Computed values

According to r²SCAN, AlAsB3N2P (space group Cm, monoclinic) (remark: doubtful: the cell and its end members may not have kept one structure) has an energy of mixing from AlB3N2P2 and AlB3N2As2 in the Imm2 structure of 4.383 meV/atom.
At the vdW-DF2 level, InN2Sc (space group C2/m, monoclinic) (remark: doubtful) shows a hole mass (harmonic mean over directions) of 0.621 m_e.
At the MACE-MPA-0 (machine-learned potential) level, Li2NbS6Ta (space group R3, rhombohedral) shows a volume of 19.6 Å³/atom.
At the RPBE level, RbAu (space group Pm-3m) shows a theoretical band gap of 0.54 eV.
At the vdW-DF-cx level, a neutral Zn vacancy (site 1 of 4) in CdZn4S5 (space group Cm) (30-atom cell, from the pure elements) (remark: doubtful: it includes the strain energy of another functional's geometry) shows a defect formation energy of 4.03 eV.
According to GGA-PBEsol, a neutral Hf vacancy (site 2 of 4) in CHf4N4Zr (space group Cm, monoclinic) (30 atoms per supercell) has a mean outward shift of the defect site's first shell of neighbours of 0.097 Å and a largest shift of a host atom of 0.118 Å.
According to LAK, the (010) face of AlN2Sc (space group C2/m, monoclinic) (film thickness 7.6 Å) has an ionization energy of 4.00 eV.
According to GGA-PBEsol, Mo substituting for Ta in Li2TaNbO6 (space group R3) (1 in 4) has a lattice constant a of 5.128 Å, a lattice constant c of 13.76 Å, a mean distance from the doped site to its 6 nearest neighbours of 1.955 Å and a change in volume per atom of -0.405 %.
At the GGA-PBE level, Na2AuAs (space group Cmcm) shows an energy of formation of -0.50 eV/atom.
At the GGA-PBE level, Sb substituting for Ge (next to 3 C) in Ge3C (space group R3m) (1 in 21) (remark: doubtful: it includes the strain energy of another functional's geometry) shows a substitution energy of 0.51 eV.
According to GGA-PBEsol, the (100) face of Al3Cu4 (space group C2/m, monoclinic) (film thickness 4.2 Å) has a surface energy of 1.55 J/m2.
At the r²SCAN level, the (001) surface of HfTa2Si6 (space group C222) (13.3 Å film) shows a surface energy of 2.48 J/m2.
According to GGA-PBE, the (001) surface of KVSe2 (space group C2/c) (10.4 Å film) has a theoretical band gap of 0.00 eV.
At the GGA-PBE level, Ba3Cd2Sb4 (space group C2/m, monoclinic) shows a mean distance from Cd to its 4 nearest neighbours of 2.984 Å.
According to PBE+D3(BJ), a sheet of BiSbSTe2 (space group R3m) (1 layer) has a hole mass (harmonic mean over directions) of 0.281 m_e.
According to WC, AuPb4 (space group Ccce, orthorhombic) has a density of states within about 0.4 eV of the Fermi level of 0.479 states/eV per atom.
At the PET-OMat-S (machine-learned potential) level, GeHfNiSi (space group P21/m, monoclinic) shows a volume of 16.6 Å³/atom.
At the GGA-PBEsol level, Li replacing Ge (next to 2 Se and 1 Te) in a sheet of Ge4Se3Te (1 out of 16) shows a mean distance from the doped site to its 3 nearest neighbours of 2.777 Å and a change in area per atom of -1.828 %.
At the GGA-PBE level, In substituting for Si in Ge3Si3N8 (space group P-6) (1 in 6) (remark: doubtful: it includes the strain energy of another functional's geometry) shows a substitution energy of 5.35 eV.
At the LDA level, a 2D slab of Mo3S8W shows an ionization energy of 6.10 eV.
At the r²SCAN level, the (10-10) face of C3Hf2Ti (space group P-3m1, trigonal) (film thickness 5.5 Å) shows a theoretical band gap of 0.00 eV.
At the r²SCAN level, the (001) face of tetragonal scheelite BVO (film thickness 11.6 Å) shows a mean distance to the nearest neighbour of 1.823 Å and a distance between the film's outermost nuclei of 10.44 Å.
Experimentally, Co (fcc, Fm-3m) has a work function of 5 eV. According to GGA-PBE, the (111) face of fcc cobalt (film thickness 16.2 Å) has a work function of 5.00 eV.
According to r²SCAN, MoW7 (space group C2/m, monoclinic) has a lattice constant a of 10.02 Å, a lattice constant b of 3.169 Å and a lattice constant c of 8.975 Å.